DFT results

| crystal | space group | method | E_f [eV/atom] |
|---|---|---|---|
| PbY8Ta3O21 | #1 | r2SCANh | -3.51 |
| ZnBeF4 | #141 | r2SCAN | -3.00 |